First-principles data

Calculations on the Y(OH)$_{2}$(H$_{2}$O)-OSi(OH)$_{3}$ + HF$_{2}$⁻ reaction in water (Y–O bond breaking, Y silicate cluster model) (3 additional explicit H₂O, etchant at 1 mol L⁻¹, path starting with binding of the new group at the metal center) with ωB97M-V/SMD//B3LYP-D4 (remark: this method missed its lab check; the metal has fewer neighbors than in many solids, so may react far more easily than its film; the metal may hold too few waters; ωB97M-V's barriers on metals are below measured ones; forms with a further bridge, which can be much lower, were left out) yield a ΔE‡_elec(gas) contribution to ΔG‡ (25 °C) of 29.4 kJ/mol, a continuum solvation component of the Gibbs free energy barrier at 25 °C of 17.0 kJ/mol, a zero-point component ΔE$_{ZPE}$ of the Gibbs activation energy at 25 °C of -2.4 kJ/mol, a thermal enthalpy contribution to ΔG‡ at 25 °C of -3.9 kJ/mol and a ΔG‡ − ΔH‡ at 25 °C (entropic term, −TΔS‡) of 7.4 kJ/mol. With ωB97M-V/SMD//B3LYP-D4, we obtain for the aqueous cleavage of the Si-O bond of Si(OH)3-OB(OH)3⁻ (a cluster model of borosilicate glass) by F⁻ (3 added explicit waters, c(etchant) = 1 mol/L, along the associative path) (remark: this method missed its lab check; continuum solvation is poor at so high a charge) a ΔE‡_elec(gas) contribution to ΔG‡ (25 °C) of 196.6 kJ/mol, a continuum solvation component of the Gibbs free energy barrier at 25 °C of -201.4 kJ/mol, a zero-point component ΔE$_{ZPE}$ of the Gibbs activation energy at 25 °C of 18.1 kJ/mol, a thermal enthalpy contribution to ΔG‡ at 25 °C of -9.4 kJ/mol and a ΔG‡ − ΔH‡ at 25 °C (entropic term, −TΔS‡) of 77.1 kJ/mol. With ωB97M-V/SMD//B3LYP-D4, we obtain for Si–Si bond scission by OH⁻ in water for the silicon model cluster Si(SiH$_{3}$)F$_{2}$–SiH$_{3}$ (3 added explicit waters, c(etchant) = 1 mol/L, along the associative path) (remark: this method missed its lab check) a ΔE‡_elec(gas) contribution to ΔG‡ (25 °C) of 43.7 kJ/mol, a continuum solvation component of the Gibbs free energy barrier at 25 °C of 2.5 kJ/mol, a zero-point component ΔE$_{ZPE}$ of the Gibbs activation energy at 25 °C of -4.0 kJ/mol, a thermal enthalpy contribution to ΔG‡ at 25 °C of -1.8 kJ/mol and a ΔG‡ − ΔH‡ at 25 °C (entropic term, −TΔS‡) of 3.0 kJ/mol. Calculations on the aqueous cleavage of the Si-Br bond of Si(SiH3)3-Br (a cluster model of silicon after a halogen's etch) by acid hydrolysis with H3O⁺ (3 further explicit waters, etchant at 1 mol/L, associative path) with ωB97M-V/SMD//B3LYP-D4 (remark: this method missed its lab check; rough, as its top isn't a saddle; probably too high, as the hydronium must stay beside the bond) yield a ΔE‡_elec(gas) contribution to ΔG‡ (25 °C) of 170.2 kJ/mol, a continuum solvation component of the Gibbs free energy barrier at 25 °C of -141.3 kJ/mol, a zero-point component ΔE$_{ZPE}$ of the Gibbs activation energy at 25 °C of 3.2 kJ/mol, a thermal enthalpy contribution to ΔG‡ at 25 °C of -4.1 kJ/mol and a ΔG‡ − ΔH‡ at 25 °C (entropic term, −TΔS‡) of 62.0 kJ/mol. With ωB97M-V/SMD//B3LYP-D4, we obtain for the aqueous cleavage of the Ge-Ge bond of Ge(GeH3)(OH)2-GeH3 (a cluster model of germanium) by water (helped by ethylenediamine) (3 added explicit waters, c(etchant) = 1 mol/L, along the associative path) (remark: this method missed its lab check; ωB97M-V's barriers for Ge and SiGe are far above those from measured etch rates) a ΔE‡_elec(gas) contribution to ΔG‡ (25 °C) of 20.7 kJ/mol, a continuum solvation component of the Gibbs free energy barrier at 25 °C of 15.4 kJ/mol, a zero-point component ΔE$_{ZPE}$ of the Gibbs activation energy at 25 °C of -2.0 kJ/mol, a thermal enthalpy contribution to ΔG‡ at 25 °C of -2.9 kJ/mol and a ΔG‡ − ΔH‡ at 25 °C (entropic term, −TΔS‡) of 61.6 kJ/mol. Calculations on acid hydrolysis of the Si–N bond in the SiCN cluster model Si(OH)$_{3}$-NHCH$_{3}$ by aqueous H$_{3}$O⁺ (3 added explicit waters, c(etchant) = 1 mol/L, along the associative path) with ωB97M-V/SMD//B3LYP-D4 (remark: this method missed its lab check; ωB97M-V's Si-N barriers are far below those from measured etch rates) yield a ΔE‡_elec(gas) contribution to ΔG‡ (25 °C) of 65.8 kJ/mol, a continuum solvation component of the Gibbs free energy barrier at 25 °C of -13.6 kJ/mol, a zero-point component ΔE$_{ZPE}$ of the Gibbs activation energy at 25 °C of -13.0 kJ/mol, a thermal enthalpy contribution to ΔG‡ at 25 °C of 0.7 kJ/mol and a ΔG‡ − ΔH‡ at 25 °C (entropic term, −TΔS‡) of -5.1 kJ/mol. Calculations on Ge–N bond cleavage in Ge(OH)$_{3}$-NHGe(OH)$_{3}$ (a cluster model of an oxidized germanium nitride surface) by HCl in aqueous solution (1 M pre-complexed etchant, +3 explicit H2O, associative route) with ωB97M-V/SMD//B3LYP-D4 (remark: this method missed its lab check) yield a ΔE‡_elec(gas) contribution to ΔG‡ (25 °C) of 21.0 kJ/mol, a continuum solvation component of the Gibbs free energy barrier at 25 °C of 1.0 kJ/mol, a zero-point component ΔE$_{ZPE}$ of the Gibbs activation energy at 25 °C of -2.1 kJ/mol, a thermal enthalpy contribution to ΔG‡ at 25 °C of -2.3 kJ/mol and a ΔG‡ − ΔH‡ at 25 °C (entropic term, −TΔS‡) of 7.8 kJ/mol. With ωB97M-V/SMD//B3LYP-D4, we obtain for the reaction in which aqueous F⁻ cleaves the Si-Cl bond of SiCl(OH)$_{2}$-Cl (3 added explicit waters, c(etchant) = 1 mol/L, along the associative path) (remark: this method missed its lab check) a ΔE‡_elec(gas) contribution to ΔG‡ (25 °C) of -144.8 kJ/mol, a continuum solvation component of the Gibbs free energy barrier at 25 °C of 96.7 kJ/mol, a zero-point component ΔE$_{ZPE}$ of the Gibbs activation energy at 25 °C of 15.1 kJ/mol, a thermal enthalpy contribution to ΔG‡ at 25 °C of -5.2 kJ/mol and a ΔG‡ − ΔH‡ at 25 °C (entropic term, −TΔS‡) of 66.6 kJ/mol. With ωB97M-V/SMD//B3LYP-D4, we obtain for the aqueous cleavage of the Si-O bond of Si(OSi(OH)3)(OH)2-OSi(OH)3 (a cluster model of SiO2) by HF2⁻ (3 added explicit waters, c(etchant) = 1 mol/L, along the associative path) (remark: this method missed its lab check) a ΔE‡_elec(gas) contribution to ΔG‡ (25 °C) of -18.5 kJ/mol, a continuum solvation component of the Gibbs free energy barrier at 25 °C of 49.8 kJ/mol, a zero-point component ΔE$_{ZPE}$ of the Gibbs activation energy at 25 °C of 3.9 kJ/mol, a thermal enthalpy contribution to ΔG‡ at 25 °C of -5.4 kJ/mol and a ΔG‡ − ΔH‡ at 25 °C (entropic term, −TΔS‡) of 12.7 kJ/mol. Calculations on the F⁻-induced scission of the Sn–O bond of Sn(OH)$_{3}$-OSi(OH)$_{3}$ (a model cluster for Sn silicate) in water (3 additional explicit H₂O, etchant at 1 mol L⁻¹, path starting with binding of the new group at the metal center) with ωB97M-V/SMD//B3LYP-D4 (remark: this method missed its lab check; the metal has fewer neighbors than in many solids, so may react far more easily than its film; the metal may hold too few waters; ωB97M-V's barriers on metals are below measured ones; forms with a further bridge, which can be much lower, were left out) yield a ΔE‡_elec(gas) contribution to ΔG‡ (25 °C) of -23.1 kJ/mol, a continuum solvation component of the Gibbs free energy barrier at 25 °C of 58.7 kJ/mol, a zero-point component ΔE$_{ZPE}$ of the Gibbs activation energy at 25 °C of -1.3 kJ/mol, a thermal enthalpy contribution to ΔG‡ at 25 °C of -2.2 kJ/mol and a ΔG‡ − ΔH‡ at 25 °C (entropic term, −TΔS‡) of 3.6 kJ/mol. With ωB97M-V/SMD//B3LYP-D4, we obtain for the aqueous cleavage of the Si-N bond of SiF-NH at a corner of the cage Si4(NH)6, whose other corners bear H (a cluster model of silicon nitride) by HF2⁻ (3 further explicit waters, etchant at 1 mol/L, associative path) (remark: this method missed its lab check; ωB97M-V's Si-N barriers are far below those from measured etch rates) a ΔE‡_elec(gas) contribution to ΔG‡ (25 °C) of -41.2 kJ/mol, a continuum solvation component of the Gibbs free energy barrier at 25 °C of 21.8 kJ/mol, a zero-point component ΔE$_{ZPE}$ of the Gibbs activation energy at 25 °C of 5.4 kJ/mol, a thermal enthalpy contribution to ΔG‡ at 25 °C of 3.8 kJ/mol and a ΔG‡ − ΔH‡ at 25 °C (entropic term, −TΔS‡) of 46.2 kJ/mol. With ωB97M-V/SMD//B3LYP-D4, we obtain for the oxidation of the Ge–H bond in the Ge cluster model GeH(GeH$_{3}$)$_{2}$-H by H$_{2}$O$_{2}$ in aqueous solution (1 further explicit water, etchant at 1 mol/L, one-step oxidation) (remark: this method missed its lab check; B3LYP-D4 and ωB97M-V disagree, so the saddle may be misplaced; probably too high, as this functional overestimates saddles with a long O-O bond; ωB97M-V's barriers for Ge and SiGe are far above those from measured etch rates) a ΔE‡_elec(gas) contribution to ΔG‡ (25 °C) of 141.0 kJ/mol, a continuum solvation component of the Gibbs free energy barrier at 25 °C of -9.8 kJ/mol, a zero-point component ΔE$_{ZPE}$ of the Gibbs activation energy at 25 °C of -9.6 kJ/mol, a thermal enthalpy contribution to ΔG‡ at 25 °C of 4.3 kJ/mol and a ΔG‡ − ΔH‡ at 25 °C (entropic term, −TΔS‡) of 37.5 kJ/mol. Calculations on the aqueous oxidation of the Si-Sb bond of SiH2(OH)-SbH2 (a cluster model of antimony-doped silicon) by peracetic acid (3 further explicit waters, etchant at 1 mol/L, multistep oxidation) with ωB97M-V/SMD//B3LYP-D4 (remark: this method missed its lab check; B3LYP-D4 and ωB97M-V disagree, so the saddle may be misplaced) yield a ΔE‡_elec(gas) contribution to ΔG‡ (25 °C) of 29.6 kJ/mol, a continuum solvation component of the Gibbs free energy barrier at 25 °C of 12.2 kJ/mol, a zero-point component ΔE$_{ZPE}$ of the Gibbs activation energy at 25 °C of -0.2 kJ/mol, a thermal enthalpy contribution to ΔG‡ at 25 °C of 2.3 kJ/mol and a ΔG‡ − ΔH‡ at 25 °C (entropic term, −TΔS‡) of 47.2 kJ/mol. Calculations on the aqueous-phase oxidation of SiH(SiH$_{3}$)(OH)-SiH$_{3}$ (a model cluster for silicon) by HO$_{2}$⁻ at the Si-Si bond (multistep oxidation in 1 M etchant with 3 extra explicit solvent waters) with ωB97M-V/SMD//B3LYP-D4 (remark: this method missed its lab check) yield a ΔE‡_elec(gas) contribution to ΔG‡ (25 °C) of 1.4 kJ/mol, a continuum solvation component of the Gibbs free energy barrier at 25 °C of 20.2 kJ/mol, a zero-point component ΔE$_{ZPE}$ of the Gibbs activation energy at 25 °C of -0.8 kJ/mol, a thermal enthalpy contribution to ΔG‡ at 25 °C of -3.8 kJ/mol and a ΔG‡ − ΔH‡ at 25 °C (entropic term, −TΔS‡) of 11.8 kJ/mol. With ωB97M-V/SMD//B3LYP-D4, we obtain for the aqueous oxidation of the Si-Ge bond of SiHF2-GeH3 (a cluster model of SiGe) by peracetic acid (3 further explicit waters, etchant at 1 mol/L, multistep oxidation) (remark: this method missed its lab check; ωB97M-V's barriers for Ge and SiGe are far above those from measured etch rates) a ΔE‡_elec(gas) contribution to ΔG‡ (25 °C) of 23.1 kJ/mol, a continuum solvation component of the Gibbs free energy barrier at 25 °C of -29.0 kJ/mol, a zero-point component ΔE$_{ZPE}$ of the Gibbs activation energy at 25 °C of 1.4 kJ/mol, a thermal enthalpy contribution to ΔG‡ at 25 °C of 0.5 kJ/mol and a ΔG‡ − ΔH‡ at 25 °C (entropic term, −TΔS‡) of 52.9 kJ/mol. Calculations on Si nitride Si-N bond cleavage by HF + H₃O⁺ (SiF₃-NHSi(OH)₃ cluster, water as solvent) (3 further explicit waters, etchant at 1 mol/L, its parts already together, associative path) with ωB97M-V/SMD//B3LYP-D4 (remark: this method missed its lab check; ωB97M-V's Si-N barriers are far below those from measured etch rates) yield a ΔE‡_elec(gas) contribution to ΔG‡ (25 °C) of -3.8 kJ/mol, a continuum solvation component of the Gibbs free energy barrier at 25 °C of 59.8 kJ/mol, a zero-point component ΔE$_{ZPE}$ of the Gibbs activation energy at 25 °C of -14.2 kJ/mol, a thermal enthalpy contribution to ΔG‡ at 25 °C of 0.2 kJ/mol and a ΔG‡ − ΔH‡ at 25 °C (entropic term, −TΔS‡) of -3.3 kJ/mol. With ωB97M-V/SMD//B3LYP-D4, we obtain for H$_{2}$SO$_{4}$-induced splitting of Si(OSiH$_{3}$)$_{2}$(OH)-OSiH$_{3}$ (SiO$_{2}$ model cluster) at its Si–O bond under aqueous conditions (1 M pre-complexed etchant, +3 explicit H2O, associative route) (remark: this method missed its lab check) a ΔE‡_elec(gas) contribution to ΔG‡ (25 °C) of -91.1 kJ/mol, a continuum solvation component of the Gibbs free energy barrier at 25 °C of 89.3 kJ/mol, a zero-point component ΔE$_{ZPE}$ of the Gibbs activation energy at 25 °C of 4.5 kJ/mol, a thermal enthalpy contribution to ΔG‡ at 25 °C of -4.0 kJ/mol and a ΔG‡ − ΔH‡ at 25 °C (entropic term, −TΔS‡) of 69.8 kJ/mol. With ωB97M-V/SMD//B3LYP-D4, we obtain for the aqueous cleavage of the Si-O bond of Si(OH)3-OSi(OH)3 (a cluster model of SiO2) by two HF (3 further explicit waters, etchant at 1 mol/L, its parts already together, associative path) (remark: this method missed its lab check) a ΔE‡_elec(gas) contribution to ΔG‡ (25 °C) of -24.0 kJ/mol, a continuum solvation component of the Gibbs free energy barrier at 25 °C of -8.3 kJ/mol, a zero-point component ΔE$_{ZPE}$ of the Gibbs activation energy at 25 °C of 19.5 kJ/mol, a thermal enthalpy contribution to ΔG‡ at 25 °C of -6.3 kJ/mol and a ΔG‡ − ΔH‡ at 25 °C (entropic term, −TΔS‡) of 69.7 kJ/mol. Calculations on the wet-chemical oxidation of SiGe by aqueous peracetic acid as modeled at the Si-H bond of the Si(GeH$_{3}$)$_{3}$-H cluster (single-step oxidation in 1 M etchant, 3 extra water molecules treated explicitly) with ωB97M-V/SMD//B3LYP-D4 (remark: this method missed its lab check; B3LYP-D4 and ωB97M-V disagree, so the saddle may be misplaced; probably too high, as this functional overestimates saddles with a long O-O bond) yield a ΔE‡_elec(gas) contribution to ΔG‡ (25 °C) of 115.1 kJ/mol, a continuum solvation component of the Gibbs free energy barrier at 25 °C of -22.0 kJ/mol, a zero-point component ΔE$_{ZPE}$ of the Gibbs activation energy at 25 °C of -4.3 kJ/mol, a thermal enthalpy contribution to ΔG‡ at 25 °C of 2.5 kJ/mol and a ΔG‡ − ΔH‡ at 25 °C (entropic term, −TΔS‡) of 49.8 kJ/mol. Calculations on the aqueous oxidation of the Si-H bond of SiF3-H by HO2⁻ (3 further explicit waters, etchant at 1 mol/L, multistep oxidation) with ωB97M-V/SMD//B3LYP-D4 (remark: this method missed its lab check; probably too high, as this functional overestimates saddles with a long O-O bond) yield a ΔE‡_elec(gas) contribution to ΔG‡ (25 °C) of 91.4 kJ/mol, a continuum solvation component of the Gibbs free energy barrier at 25 °C of 16.6 kJ/mol, a zero-point component ΔE$_{ZPE}$ of the Gibbs activation energy at 25 °C of -16.2 kJ/mol, a thermal enthalpy contribution to ΔG‡ at 25 °C of 3.7 kJ/mol and a ΔG‡ − ΔH‡ at 25 °C (entropic term, −TΔS‡) of -8.9 kJ/mol. Calculations on the aqueous cleavage of the Si-Sb bond of SiH2(OH)-SbH2 (a cluster model of antimony-doped silicon) by OH⁻ (3 added explicit waters, c(etchant) = 1 mol/L, along the associative path) with ωB97M-V/SMD//B3LYP-D4 (remark: this method missed its lab check) yield a ΔE‡_elec(gas) contribution to ΔG‡ (25 °C) of 43.5 kJ/mol, a continuum solvation component of the Gibbs free energy barrier at 25 °C of 3.1 kJ/mol, a zero-point component ΔE$_{ZPE}$ of the Gibbs activation energy at 25 °C of -1.8 kJ/mol, a thermal enthalpy contribution to ΔG‡ at 25 °C of -4.1 kJ/mol and a ΔG‡ − ΔH‡ at 25 °C (entropic term, −TΔS‡) of 11.2 kJ/mol. With ωB97M-V/SMD//B3LYP-D4, we obtain for aqueous-phase Si–O bond scission via O-attack of NH$_{2}$OH on the SiO$_{2}$ model cluster Si(OH)$_{2}$F-OSiH$_{3}$ (3 added explicit waters, c(etchant) = 1 mol/L, along the associative path) (remark: this method missed its lab check) a ΔE‡_elec(gas) contribution to ΔG‡ (25 °C) of 2.3 kJ/mol, a continuum solvation component of the Gibbs free energy barrier at 25 °C of 4.6 kJ/mol, a zero-point component ΔE$_{ZPE}$ of the Gibbs activation energy at 25 °C of 8.4 kJ/mol, a thermal enthalpy contribution to ΔG‡ at 25 °C of -2.9 kJ/mol and a ΔG‡ − ΔH‡ at 25 °C (entropic term, −TΔS‡) of 60.5 kJ/mol. With ωB97M-V/SMD//B3LYP-D4, we obtain for the Si-N bond-breaking reaction in wet etching of silicon nitride by aqueous HF plus H$_{3}$O⁺ (cluster model Si(NH$_{2}$)(OH)$_{2}$-NHSiH$_{3}$) (1 M pre-complexed etchant, +3 explicit H2O, associative route) (remark: this method missed its lab check; probably overstates the barrier, as another protonated group would leave first; rough, as its top isn't a saddle; ωB97M-V's Si-N barriers are far below those from measured etch rates) a ΔE‡_elec(gas) contribution to ΔG‡ (25 °C) of 68.4 kJ/mol, a continuum solvation component of the Gibbs free energy barrier at 25 °C of -24.4 kJ/mol, a zero-point component ΔE$_{ZPE}$ of the Gibbs activation energy at 25 °C of -15.8 kJ/mol, a thermal enthalpy contribution to ΔG‡ at 25 °C of 2.0 kJ/mol and a ΔG‡ − ΔH‡ at 25 °C (entropic term, −TΔS‡) of -6.6 kJ/mol. With ωB97M-V/SMD//B3LYP-D4, we obtain for breaking of the Si–O bond in the SiO$_{2}$ model compound Si(OH)$_{2}$F-OSiH$_{3}$ by HF combined with HCl under aqueous conditions (1 M pre-complexed etchant, +3 explicit H2O, associative route) (remark: this method missed its lab check) a ΔE‡_elec(gas) contribution to ΔG‡ (25 °C) of -56.7 kJ/mol, a continuum solvation component of the Gibbs free energy barrier at 25 °C of 28.4 kJ/mol, a zero-point component ΔE$_{ZPE}$ of the Gibbs activation energy at 25 °C of 16.2 kJ/mol, a thermal enthalpy contribution to ΔG‡ at 25 °C of -2.6 kJ/mol and a ΔG‡ − ΔH‡ at 25 °C (entropic term, −TΔS‡) of 59.2 kJ/mol.